Task: estimate the DFT-r2SCAN result for Cu substituting for Al at the Σ7 (321)[-111] symmetric tilt grain boundary in CsCl-type RuAl (solute swapped for an Al atom 1.5 Å from the plane of the boundary, one per 1.00 nm² of boundary area) (remark: not checked against measurements).
Answer: E_seg vs. substitutional solute in bulk RuAl (E_seg < 0: segregation favored) -0.39 eV